SevenNet-l3i5 (machine-learned potential) predicts that the (101̄0) face of trigonal Hf₂Zr₃N₄ (P3̄m1) (d_slab = 11.1 Å) has a γ_surf of 1.93 J m-2.